First-principles data

| formula | space group | method | n-type Fermi-level pinning position below the conduction band edge [eV] | VBM-referenced Fermi energy at the hole-doping limit [eV] |
|---|---|---|---|---|
| BeCdSi2Sb4 | I-4 | the study of doping limits (r2SCAN, against HSE06's band edges) | 0.476 | 0.00 |